First-principles data

B3LYP-D4/C-PCM gives TS3 of aqueous Si-Ge bond cleavage in Si(GeH3)2(OH)-GeH3 (a SiGe cluster model) by HF with H3O⁺ (3 further explicit waters, etchant at 1 mol/L, its parts already together, associative path; at this point: 2 H transfers) a distance between the central Si and the leaving Ge of 4.152 angstrom and a magnitude of the unstable-mode frequency of 743 cm-1.

B3LYP-D4/C-PCM predicts that the first intermediate of Si–Ge bond scission in Si(GeH3)(OH)2-GeH3 (SiGe cluster model) by aqueous HF2⁻ (1 further explicit water, etchant at 1 mol/L, associative path; at this point: adduct) has a distance between the central Si and the leaving Ge of 2.403 angstrom, a Si-F bond length (entering group) of 1.773 angstrom and a ∠(new ligand–central atom–leaving group) of 88 °.

B3LYP-D4/C-PCM gives the second intermediate in the cleavage of the Si–Ge bond of the SiGe cluster model Si(OH)2F-GeH3 by HF2⁻ in aqueous solution (3 further explicit waters, etchant at 1 mol/L, associative path; at this point: with the bond broken and a new group on the center) a distance between the central Si and the leaving Ge of 4.239 angstrom.

B3LYP-D4/C-PCM gives the first intermediate in the aqueous cleavage of the Si-Ge bond of Si(OH)2F-GeH3 (a cluster model of SiGe) by F⁻ (3 further explicit waters, etchant at 1 mol/L, associative path; at this point: adduct) a distance between the central Si and the leaving Ge of 2.397 angstrom.

B3LYP-D4/C-PCM predicts that the second intermediate of Si–Ge bond scission in SiH(OH)2–GeH3 (SiGe cluster model) by aqueous HF together with H3O⁺ (3 further explicit waters, etchant at 1 mol/L, its parts already together, associative path; at this point: with the bond broken and a new group on the center) has a distance between the central Si and the leaving Ge of 4.248 angstrom, a Si-F bond length (entering group) of 1.612 angstrom and a ∠(new ligand–central atom–leaving group) of 79 °.

B3LYP-D4/C-PCM predicts that the second transition state for Si–Ge bond breaking in SiGe wet etching by aqueous F⁻ (cluster model Si(GeH3)(OH)F-GeH3) (3 further explicit waters, etchant at 1 mol/L, associative path; at this point: Si-Ge breaks) has a distance between the central Si and the leaving Ge of 3.278 angstrom and a magnitude of the unstable-mode frequency of 32 cm-1.

B3LYP-D4/C-PCM predicts that the third transition state in the aqueous cleavage of the Si-Ge bond of SiH-Ge at a corner of a ten-atom cage cut from silicon and capped with H, as on a (111) face, with Si elsewhere (a cluster model of SiGe) by HF (3 further explicit waters, etchant at 1 mol/L, associative path; at this point: H transfer) has a distance between the central Si and the leaving Ge of 3.761 angstrom and a magnitude of the unstable-mode frequency of 1258 cm-1.

B3LYP-D4/C-PCM gives the second transition state in the aqueous oxidation of the Si-Ge bond of Si(GeH3)(SiH3)(OH)-GeH3 (a cluster model of SiGe) by H2O2 (3 further explicit waters, etchant at 1 mol/L, multistep oxidation; at this point: Ge-O forms, Si-Ge breaks, O-O breaks and 4 H transfers) a distance between the central Si and the leaving Ge of 2.590 angstrom and a magnitude of the unstable-mode frequency of 169 cm-1.

B3LYP-D4/C-PCM gives the fourth transition state (TS4) of water attack on the Si-Ge bond of the SiGe model cluster Si(OH)3-Ge(GeH3)3 in aqueous solution (3 further explicit waters, in pure water, associative path; at this point: H transfer) a distance between the central Si and the leaving Ge of 4.660 angstrom and a magnitude of the unstable-mode frequency of 1112 cm-1.

B3LYP-D4/C-PCM gives the first intermediate of Si–Ge bond scission in SiH2(GeH3)-GeH3 (SiGe cluster model) by aqueous OH⁻ (2 further explicit waters, etchant at 1 mol/L, associative path; at this point: adduct) a distance between the central Si and the leaving Ge of 2.389 angstrom, a Si-O bond length (entering group) of 1.808 angstrom and a ∠(new ligand–central atom–leaving group) of 94 °.

B3LYP-D4/C-PCM gives the earliest intermediate in the water-mediated cleavage of the Si-Ge bond joining Si(GeH3)(OH)F to GeH3 (a SiGe cluster model) in water (3 further explicit waters, in pure water, associative path; at this point: adduct) a distance between the central Si and the leaving Ge of 2.404 angstrom.